Calculations on Ti_Hf in HfO4Zr in Pc, no. 7 (overall spin moment 1 μB when the defect charge is +1, 0 μB when it is 0) with r²SCAN (remark: the same atoms are lower as another defect; one charge would lose its carrier to a band; the host itself traps this carrier about as well; this method missed its lab check) yield an E(1+/0) - E_VBM of -0.05 eV and an E_CBM - E(1+/0) of 4.52 eV. With HSE06-D3(BJ) on r2SCAN+rVV10 geometries, we obtain for one H atom on free-standing monolayer h-BN with a four-atom hole (one N and its three neighbours) whose 6 rim atoms each carry one H (remark: r2SCAN+rVV10 missed the one such barrier measured; changing places with one of the sheet's atoms may be far easier; partly strain, at r2SCAN+rVV10's lattice constant) a penetration barrier through the sheet from the landing site of 0.18 eV, a saddle-point energy for passage through the sheet relative to the isolated atom of 0.15 eV, an ETS for penetration relative to ½ H2 of 2.41 eV and an energy relative to an adatom on the pristine sheet, at the transition state for passing through of 0.17 eV. With DD-RSH-CAM, we obtain for Cd_Mg in MgSe2Zn in P-4m2, no. 115 (ordered alloy) (remark: a charge may not be stable) an E(2+/0) - E_VBM of 0.05 eV and an E_CBM - E(2+/0) of 3.70 eV. Calculations on perovskite BaTiO3 with 1 Na for Ba and 1 F for O in 8 formula units (lowest arrangement found, stress-free, space group P1, pseudocubic axes a ≤ b ≤ c) with PBEsol (remark: not checked against measurements; functionals give different space groups) yield an a-axis lattice constant of 3.932 Å, a b lattice parameter of 3.975 Å, a c lattice parameter of 4.034 Å, a volume per f.u. of 63.05 Å³, a mean interoctahedral B–X–B bond angle of 172.4 deg and a max. cell-angle deviation from 90° of 0.2 deg. With PBEsol on r2SCAN geometries, we obtain for one impact of a neutral 25 eV Ar atom on fluorinated monoclinic HfO2 (-111) with 18.3 fluorine atoms per square nanometre, after 4.6 replacements per square nanometre of an O atom by 2 fluorine atoms (at normal incidence onto a 0 K slab, aimed 0.1 Å from the highest Hf, flight line 1.35 Å from F (height 1.2 Å above the top) and 1.67 Å from F (height 1.0 Å above the top)) (remark: not checked against measurements; one trajectory, not a mean) a residual energy change ΔE (relaxed slab and departed species at rest minus unperturbed slab and free projectile) of 1.61 eV. Calculations on a pair of parallel-oriented MoSi2N4 septuple layers stacked AbBcBbA BcCaCcB from bottom to top (biaxial strain of -2%, stacking sequence read from the bottom up, capital letters denote anions) with HSE06-D3(BJ) on r2SCAN+rVV10 geometries (remark: not checked against measurements) yield an electrostatic potential of the top vacuum region relative to the bottom one of 99.3 mV. Calculations on the reaction Ti(CH3)2Cp2* → Ti(CH3)2(Cp)* + (Cp)* on Si-terminated C49-TiSi2(021) (axes a < c < b) with RPBE//rev-vdW-DF2 (remark: the path may rise further; the barrier may be far too high, as the path may not begin at the reactant's lowest pose; only an estimate, as no saddle converged) yield a forward activation barrier from the adsorbed reactant of 1.58 eV and a transition-state energy relative to the gas-phase reactant of 1.58 eV. Calculations on the removal of one surface atom as NH3(g) on GaN(10-10) with each uppermost Ga singly capped by F and each uppermost N by H, at 2.0 adsorbed HF per nm² (A = 0.99 nm² per surface cell) with HSE06//r2SCAN+rVV10 (remark: not checked against measurements; an upper bound) yield an energy cost of removal at the easiest site found, with any ligands abstracted from the surface of 2.55 eV. With PBEsol on HSE06 geometries, we obtain for the v_N-Ga_Al associate in AlN (charge +2, spin 1/2, about Cs symmetry, nucleus: Al with 4 N at 1.87 to 1.91 Å, 3.02 Å from the atom with the most spin, mean of 2 alike) a local spin population from Voronoi analysis of 0.005 electrons. Calculations on Be and Ge co-doped wurtzite GaN (4.17% and 4.17% of cation sites, respectively) (stress-free, Ga44Be2Ge2N48 SQS supercell, one configuration) with r2SCAN+rVV10 yield an ECN(Ga) of 4.0, a mean interatomic distance from Ga to its bonded neighbors of 1.941 Å, an ECN(Be) of 4.0, a mean interatomic distance from Be to its bonded neighbors of 1.815 Å, an ECN(Ge) of 4.0 and a mean interatomic distance from Ge to its bonded neighbors of 1.877 Å. Calculations on the H_i-Mg_Al associate in θ-Al2O3 (charge +1, spin 1/2, on the Al site with 6 O at a mean 1.93 Å, about C1 symmetry, nucleus: Mg with 6 O at 1.94 to 2.17 Å, part of the defect, 2.11 Å from the atom with the most spin) with DD-PBE0 on HSE06 geometries (remark: HSE06, which gave the structure, may spread the hole too far) yield an e²qQ/h for ²⁵Mg of -11.3 MHz and a local spin population from Voronoi analysis of -0.004 electrons. Calculations on the Al_La-Al_La associate in hexagonal La2O3 in P-3m1, no. 164 (charge 0, Ci but nearly C2h symmetry, local vibrational mode: the 3rd highest of 7) with r²SCAN (remark: its lab check passed, but had no case like this) yield a harmonic frequency of 715 cm⁻¹.